Computed values

vdW-DF-C09 run on CaSrSi (space group F-43m, No. 216), (110) face, 10.4 Å thick layer finished: ionisation energy = 2.37 eV
DFT (r2SCAN) run on WMoS3Se, neutral S-on-W antisite in a sheet, 36-atom cell (remark: doubtful) finished: electron affinity (EA) = 5.12 eV
MS-B86bl run on Cu4Sr2GeP3 (space group P-4m2, No. 115), point defect As_P (4-fold site), site fraction 1/12 (remark: doubtful: it includes the strain energy of another functional's geometry) finished: substitutional energy = -0.21 eV
HSE12 run on GaMo2C MAX phase (space group P63/mmc, No. 194), point defect Au_Mo, site fraction 1/16 finished: density of states within about 0.4 eV of the Fermi energy = 0.339 states/eV per atom
hybrid DFT (HSE06) run on Al2Ga3InN6 (space group R3, No. 146) finished: computed E_gap = 3.26 eV
hybrid DFT (HSE06) run on Zr4AuGe (space group P4/mcc), (101) surface, 4.2 Å film finished: computed E_gap = 0.00 eV
DFT-PBEsol run on Cu2Ba3Si4 (space group C2/m, No. 12), point defect Si_Cu⁰, 27-atom supercell finished: density of states within about 0.4 eV of the Fermi energy = 0.534 states/eV per atom
hybrid DFT (HSE06) run on BiCuPd14 (space group Amm2, No. 38), point defect Cu_Pd⁰ (site 1 of 7), 32-atom supercell finished: density of states within about 0.4 eV of the Fermi energy = 0.887 states/eV per atom
optB88-vdW run on Al16Rh7Ti6 (space group Fm-3m, No. 225), point defect v_Al⁰ (9-fold site), 29-atom supercell finished: density of states within about 0.4 eV of the Fermi energy = 0.650 states/eV per atom
optB88-vdW run on TlAuSb (space group Pna21, No. 33), point defect Pb_Tl (site 2 of 2), site fraction 1/8 finished: density of states within about 0.4 eV of the Fermi energy = 0.347 states/eV per atom
DFT (r2SCAN) run on AgSr2 (space group Pnma, No. 62), (001) face, 11.1 Å thick layer finished: density of states within about 0.2 eV of the Fermi energy = 0.681 states/eV per atom
hybrid DFT (HSE06) run on ZnTlCl3 (space group C2/m, No. 12), point defect v_Tl⁰, 30-atom supercell finished: computed widest DOS gap near the Fermi level EF = 3.987 eV, computed gap between the highest occupied and lowest unoccupied levels = 0.869 eV, net μ_spin per cell = 1 Bohr magnetons, maximum atom-resolved spin moment = 0.342 Bohr magnetons
PBE0-1/3 run on rhombohedral MoS2, point defect Bi_Mo, site fraction 1/12 (remark: doubtful: the run may have ended in a false, metastable or unconverged electronic or spin state) finished: computed gap between the highest occupied and lowest unoccupied levels = 0.000 eV, maximum atom-resolved spin moment = 0.359 Bohr magnetons
hybrid DFT (HSE06) run on Cd2SrK2O4 (space group C2/m, No. 12), point defect Ba_K, site fraction 1/6 finished: computed widest DOS gap near the Fermi level EF = 2.391 eV, computed gap between the highest occupied and lowest unoccupied levels = 0.000 eV
DFT (r2SCAN) run on Ni12Yb2P7 (space group P-6, No. 174), point defect Se_P (3-fold site), site fraction 1/14 finished: cell parameter a = 9.058 angstrom, unit cell dimension c = 3.618 angstrom, mean dopant–neighbour distance over the 3 closest atoms = 2.259 angstrom, ΔV_atom/V_atom = 1.352 %
r2SCAN+rVV10 run on TaCoBaO5 (space group C2/c, No. 15), point defect H_i⁰, 32-atom supercell finished: net μ_spin per cell = 15 Bohr magnetons, maximum atom-resolved spin moment = 2.854 Bohr magnetons
DFT (r2SCAN) run on CaLa2HfO6 (space group R3), Sb substituting for Hf, 1 in 4 finished: substitutional energy = 7.84 eV
PBEsol+SOC run on VNa3O3S (space group R3c, No. 161), point defect N_S, site fraction 1/4 finished: net μ_spin per cell = 1.002 Bohr magnetons, maximum atom-resolved spin moment = 0.491 Bohr magnetons, maximum magnitude of the site-projected orbital moment = 0.086 Bohr magnetons
DFT-PBEsol run on ScCu2InO4 (space group C2/m), Ti substituting for Sc, 1 in 4 (remark: doubtful) finished: net μ_spin per cell = 0.499 Bohr magnetons, maximum atom-resolved spin moment = 0.317 Bohr magnetons
hybrid DFT (HSE06) run on ZnSc3Ca3S8 (space group R-3m, No. 166) finished: density of states within about 0.4 eV of the Fermi energy = 0.224 states/eV per atom
DFT-PBEsol run on Tl2Te3 (space group C2/c, No. 15), (010) face, 9.7 Å thick layer finished: electron affinity (EA) = 4.07 eV
hybrid DFT (HSE06) run on Ba8ZnGa2 (space group P-1), neutral H interstitial, 33-atom cell finished: density of states within about 0.4 eV of the Fermi energy = 0.776 states/eV per atom
DFT-PBEsol run on Cu2Co2NbTa (space group Cm, No. 8), point defect Co_Nb⁰ (next to 3 Co, 9 Cu, 1 Nb and 3 Ta), 36-atom supercell finished: density of states within about 0.4 eV of the Fermi energy = 1.120 states/eV per atom
rVV10 run on Mo3W2S10 (space group Cm, No. 8), two-dimensional crystal, 1 monolayer finished: enthalpy of formation = -0.86 eV per atom